Simulation summary

[HSE06 hybrid DFT] LiSrUBr6 (P-31c): computed band gap = 3.24 eV
[HSE06 hybrid DFT] LiBi(CO3)2 (R-3): computed band gap = 5.18 eV